Computed values

formula; space group; method; result; observed
ZnSe (zinc selenide); #38; r2SCAN+rVV10; theoretical VBM–CBM gap 1.74 eV; ZnSe (cubic (Td)): band gap 2.82 eV (single crystal, direct)
SiNF7; #160; HSE; theoretical smallest direct gap 8.79 eV; -